Computed values

optB88-vdW gives the (11-20) surface plane of sodium lithium zinc telluride NaLiZnTe2 in P3m1, #156 (6.6 Å film) a CBM depth below vacuum of 3.48 eV.
GGA-PBEsol gives the (010) surface plane of Hf3Ni2Zn9 intermetallic in Immm, #71 (9.1 Å film) a DOS within ~0.2 eV of EF of 0.619 states/eV per atom.
PET-OMat-S (machine-learned potential) gives Ta_{Nb} in TiNbCo4Ag2 intermetallic in P-4m2, #115 (1 in 4) a substitution energy of -0.24 eV.
GGA-PBEsol gives the iron tin fluoride Fe2SnF6 in C2/m, #12 a maximum atom-resolved spin moment of 3.523 Bohr magnetons.
r²SCAN predicts that neutral N_{i} in Pd15CuIn4 intermetallic in P4/mmm, #123 (40-atom cell) has a largest atomic shift in the host crystal of 0.204 Å.
DFT-LDA predicts that NbAlCo2 in I-4m2 has a DOS within ~0.4 eV of EF of 0.780 states/eV per atom.
MACE-MPA-0 (machine-learned potential) gives HfZrI3BrCl2 in P1, #1 (remark: doubtful: it includes the strain energy of another functional's geometry) a formation energy referenced to the C2 phases of HfZrI4Cl2 and HfZrBr4Cl2 of -1.988 meV per atom.
GGA-PBEsol predicts that Nb3Pd2 intermetallic in I4/mmm, #139 has an E_form of -0.27 eV/atom.
r²SCAN gives IrCo4 intermetallic in I4/m, #87 a V/N of 11.8 Å³ per atom.
PET-OMat-S (machine-learned potential) gives the (11-20) surface plane of hafnium niobium vanadium nitride HfNb2VN4 in P3m1, #156 (5.9 Å film) a surface energy per unit area of 2.00 J m⁻².
HSE predicts that Zr_{Hf} in hafnium tantalum niobium carbide Hf2Ta3Nb3C8 in C2/m, #12 (1 in 4) has a substitution energy of 0.07 eV.
r²SCAN+D3(BJ) gives neutral V_{S} (site 3 of 4) in tantalum niobium molybdenum sulfide TaNb2MoS8 in Pmm2, #25 (24-atom cell) (remark: doubtful: the average over energy may be far from the value at the Fermi level itself, and can even change the other way) a DOS within ~0.4 eV of EF of 0.485 states/eV per atom.